crystal, space group, method, remark, ΔHf [eV atom⁻¹]
InGa3Al4N8, R3m, PET-OMat-S (machine-learned potential), -, -0.9
Sn₃Ge₄S₃Se₄, R3m, vdW-DF-cx, doubtful: it includes the strain energy of another functional's geometry, -0.4
zinc cobalt selenide ZnCoSe₂, P4̄m2, LDA, not the ground state; doubtful: it includes the strain energy of another functional's geometry, 0.0
Co-Ni compound Co₇Ni₅, Pmm2, rev-vdW-DF2, doubtful: it includes the strain energy of another functional's geometry, 0.0
CoC4N2H4Br2, Cmmm, HSE06, doubtful: it includes the strain energy of another functional's geometry, -0.3
ScRu2As2, I4/mmm, r²SCAN, -, -0.6
sodium gallium germanide Na₄Ga₃Ge, Pmm2, GGA-PBEsol, -, 0.0
TaTi4S7Se3, P3m1, MS0, doubtful: it includes the strain energy of another functional's geometry, -1.3
Cd₂HgSeTe₂, Imm2, r2SCAN+SOC, -, -0.3
Ni-Pd-Ga compound Ni₂Pd₈Ga, C2/m, r²SCAN, doubtful: it includes the strain energy of another functional's geometry, -0.2
NbReSe₂Te₂, P6̄m2, LDA, doubtful: it includes the strain energy of another functional's geometry, -0.2
Cs₂PtF₆ (cesium hexafluoroplatinate(IV)), P3̄m1, SCAN, -, -2.4
chromium indium phosphide Cr₆InP, Pm3̄, vdW-DF-cx, -, 0.1
UAu2Si2, I4/mmm, LDA, doubtful: it includes the strain energy of another functional's geometry, -0.2
ordered Cu₂CdSi₀.₅Ge₀.₅S₄, Amm2, GGA-PBEsol, -, -0.5
NbPt6Ga, P4/mmm, HSE06, -, -0.7
Mg-Sc-Ni compound MgSc₂Ni, P4/mmm, r²SCAN, -, -0.3
La3Rh2InGa2, Amm2, r²SCAN, -, -0.7
Co-Pt-Cu compound Co₅PtCu, I4mm, SevenNet-0 (machine-learned potential), -, 0.1
Ru-Ni-Pt-Ga compound RuNiPtGa, F4̄3m, r²SCAN, -, -0.1
barium vanadium cobalt phosphide BaVCoP₂, I4̄m2, MACE-MPA-0 (machine-learned potential), -, -0.8
Co7Sn, Fm-3m, r²SCAN, -, 0.1
Pb₇S₅SeTe, R3m, r²SCAN, -, -0.6
PbAl2O4, P21/m, GGA-PBEsol, -, -2.5